Computed values

rutile-type iridium(IV) oxide (+1.5% biaxial strain in the (001) plane, other dimensions held) was studied in vdW-DF-C09 (remark: without LO-TO splitting), where its top optical phonon equals 721 cm⁻¹. Measurements on unstrained IrO2 (rutile, P42/mnm) find a highest zone-centre phonon of 752 cm⁻¹ (A1g, highest of Raman-active modes only, Raman scattering).